DFT results

When Ca12Be17O29 (F-43m) is calculated with r²SCAN, the energy of formation is -2.60 eV/atom.

We ran r²SCAN on orthorhombic AlRu<sub>6</sub>Ti<sub>3</sub>Ge<sub>2</sub> (Immm) and found that its energy of formation is -0.81 eV/atom.

When monoclinic Ni<sub>3</sub>KSbO<sub>6</sub> (C2/m) is calculated with r2SCAN+U, the energy of formation is -1.48 eV/atom.

When monoclinic EuMg<sub>3</sub>B<sub>8</sub>F<sub>32</sub> (C2/m) is calculated with r2SCAN+rVV10, the energy of formation is -3.33 eV/atom.